Calculated properties

4H-silicon carbide [P63mc, No. 186], (B_Si–Be_Si) defect complex, 4H polytype, charge 0, spin 1/2, on the hexagonal site of Si and the hexagonal site of Si, about C1 symmetry, nucleus: Si with 4 C at 1.87 to 1.90 Å, 1.87 Å from the atom with the most spin by HSE06 hybrid DFT (remark: the cell is far too small for this state; the isotropic part lacks core polarization) → ²⁹Si A-tensor principal component of least magnitude 10.0 MHz, ²⁹Si principal hyperfine coupling constant (intermediate in magnitude) 11.6 MHz, largest-magnitude principal value of the ²⁹Si hyperfine tensor 11.9 MHz
initially bare MgO(100), after replacing 5.7 O per nm² by 2 Cl each, cell area 1.41 nm² by r2SCAN+rVV10 (remark: a rebuilt layer, which a real surface needn't reach) → mean Bader charge before the modification, lifted surface Mg bonded to 5 Cl of the added atoms 1.74 e, mean Bader charge on the modified surface, lifted Mg bonded to 5 added Cl 1.75 e, initial mean length of the Mg–O back bonds that survive modification, for surface Mg that ends up lifted and bonded to 5 added Cl 2.098 Å, average post-modification Mg–O bond distance over the unbroken backbonds of lifted surface Mg coordinated to 5 added Cl 2.142 Å
amorphous In-Ga oxide (In:Ga = 2:1), O atom (bonded to 3 In; 2.80 Å from the defect) at an O vacancy holding one H (charge +1; as H on metal; the missing O was bonded to 2 In and 1 Ga; nearest metals In at 1.9 Å, Ga at 2.0 Å, In at 2.5 Å, In at 3.4 Å and In at 3.4 Å) by r2SCAN meta-GGA (remark: such values missed their lab check; a learned potential made the glass) → ¹⁷O quadrupole coupling constant (C_Q) 5.01 MHz, quadrupolar asymmetry parameter ηQ 0.47
V_O filled by one H in amorphous In-Sn-O, In:Sn = 5:1, charge: 0, H–In bonds: 1.80 Å and 2.00 Å, nearest O to H: 2.32 Å by r2SCAN meta-GGA (remark: a learned potential made the glass) → net atomic charge of H from Bader analysis -0.39 e
O2 adsorbed on bare Ag(111), coverage 0.87 per nm², intact by r2SCAN+rVV10 → Bader charge on the adsorbate (net, positive for electron loss) -0.49 e, ΔΦ_ads 0.35 eV, modulus of the adsorbate's Hirshfeld-projected spin magnetic moment 1.26 Bohr magnetons
(111)-oriented germanium in which every top surface atom carries one H atom, etch step (*Ge)GeF3 → *GeF + GeF2(g) (GeF2 leaving), in-plane cell area of 1.25 nm² by HSE06-D3(BJ)//r2SCAN+rVV10 (remark: its k-points omit Γ, so the gap may be too wide) → slab LUMO energy vs. vacuum after reaction, with any gas-phase product removed -3.36 eV
O vacancy with Mg in place of Hf beside it near the interface of monoclinic HfO2(001) on amorphous SiO2, defect depth 0.2 Å from interface 1, host m-HfO2 by HSE06 hybrid DFT (remark: one site in one model; a metastable level; the defect moves or rebonds away from this site; a nearby site is lower; a lower state of another sort isn't counted; involves a charge at which the stack's own anions bond to each other; this method missed its lab check) → height of the +2/+1 charge-state transition level above the valence band maximum of monoclinic HfO2 3.15 eV
Si-terminated Mo3Si(110) with H at the transition state for inward diffusion, H loading 10.3 atoms/nm² (7 per cell), one atom—the most weakly bound—between its preferred sites ≤ 2.15 Å and 2.15–4.3 Å deep, rest of the layer on the surface by rev-vdW-DF2 → largest H-induced displacement of a host atom (all H atoms in the cell combined) 0.22 Å, lattice distortion energy of the host per cell, induced by all H atoms together 0.98 eV